Compound & Space group & Theory & Unit-cell edge length a [Å] & b lattice parameter [Å] & Lattice constant c [Å] & Mass density [g cm⁻³] & Mean NN distance [Å] & Cell angle beta (conventional cell) [°] \\
\hline
NbTaS$_{5}$ & Pm & GGA-PBE & 4.913 & 4.764 & 7.790 & 4.165 & 2.391 & 108.3 \\